Simulation summary

Within r2SCAN, against HSE06's band edges, Al on Ge's site in Cu2GeO3 (space group Cc) is found to have a defect's acceptor level, above the valence-band top of 0.60 eV, a defect's deepest level, from the nearer band edge of 0.60 eV, a peak of the defect's emission of 0.73 eV and a defect's classical barrier to capture of 0.61 eV.

Within a hydrogen-like model (on r2SCAN+rVV10's band mass), an interstitial F atom in B1 PbS (remark: a hydrogen-like estimate) is found to have a defect's acceptor level, above the valence-band top of 0.00 eV and a defect's deepest level, from the nearer band edge of 0.00 eV.

Within r2SCAN+rVV10, against HSE06's band edges, Bi on Ge's site in GeSe2 (space group Fdd2) is found to have a defect's acceptor level, above the valence-band top of 1.06 eV, a defect's deepest level, from the nearer band edge of 1.06 eV, a peak of the defect's emission of 1.11 eV and a defect's classical barrier to capture of 1.01 eV.

Within r2SCAN+rVV10, against HSE06's band edges, a N atom occupying a S lattice site in Ag₂CdSiSe₃S (space group Cm, monoclinic) is found to have a defect's acceptor level, above the valence-band top of 0.13 eV and a defect's deepest level, from the nearer band edge of 0.13 eV.

An Ag atom occupying a Hg lattice site in HgZn₂Se₃ (space group Cc, monoclinic) was studied in r2SCAN+rVV10, against HSE06's band edges, where its defect's acceptor level, above the valence-band top equals 0.10 eV and its defect's deepest level, from the nearer band edge equals 0.10 eV.

A Zr atom occupying a Ta lattice site in AlTaO₄ (space group C2/m, monoclinic) was studied in r2SCAN, against HSE06's band edges, where its defect's acceptor level, above the valence-band top equals 1.74 eV and its defect's deepest level, from the nearer band edge equals 1.74 eV.

Within r2SCAN, against HSE06's band edges, interstitial F in Ag2GeO3 (space group P212121) is found to have a defect's acceptor level, above the valence-band top of 0.65 eV and a defect's deepest level, from the nearer band edge of 0.65 eV.

An interstitial F atom in stannite-type Cu₂ZnSiTe₄ was studied in a hydrogen-like model (on r2SCAN+rVV10's band mass) (remark: a hydrogen-like estimate), where its defect's acceptor level, above the valence-band top equals 0.04 eV and its defect's deepest level, from the nearer band edge equals 0.04 eV.

Within r2SCAN, against HSE06's band edges, a Mg atom occupying an Al lattice site in orthorhombic KAlO₂ is found to have a defect's acceptor level, above the valence-band top of 1.93 eV, a defect's deepest level, from the nearer band edge of 1.93 eV, a peak of the defect's emission of 2.71 eV and a defect's classical barrier to capture of 1.49 eV.

Co on Te's site in TaTeCl9 (space group C2/c) was studied in r2SCAN+rVV10, against HSE06's band edges, where its defect's acceptor level, above the valence-band top equals 1.60 eV and its defect's deepest level, from the nearer band edge equals 1.60 eV.

As on S's site in ZnBeS2 (space group R3m) was studied in r2SCAN, against HSE06's band edges, where its defect's acceptor level, above the valence-band top equals 1.16 eV and its defect's deepest level, from the nearer band edge equals 1.16 eV.

An In atom occupying a Ge lattice site in Be₂GeSiN₄ (space group I-4, tetragonal) was studied in r2SCAN, against HSE06's band edges, where its defect's acceptor level, above the valence-band top equals 0.97 eV and its defect's deepest level, from the nearer band edge equals 0.97 eV.

A Tl atom occupying a Si lattice site in β-Si₃N₄ was studied in r2SCAN, against HSE06's band edges, where its defect's acceptor level, above the valence-band top equals 1.07 eV, its defect's deepest level, from the nearer band edge equals 1.07 eV, its peak of the defect's emission equals 3.93 eV and its defect's classical barrier to capture equals 4.96 eV.

Within r2SCAN, against HSE06's band edges, a Mg atom occupying a Ga lattice site in Ga₂SiS (space group I-42d, tetragonal) is found to have a defect's acceptor level, above the valence-band top of 0.76 eV and a defect's deepest level, from the nearer band edge of 0.76 eV.

Within r2SCAN, against HSE06's band edges, Ge on Ta's site in Li5TaO5 (space group C2/m) is found to have a defect's acceptor level, above the valence-band top of 1.59 eV, a defect's deepest level, from the nearer band edge of 1.59 eV, a peak of the defect's emission of 2.25 eV and a defect's classical barrier to capture of 0.83 eV.

Within r2SCAN, against HSE06's band edges, a Mn atom occupying a Pt lattice site in pyrite-type PtN₂ is found to have a defect's acceptor level, above the valence-band top of 1.54 eV and a defect's deepest level, from the nearer band edge of 0.91 eV.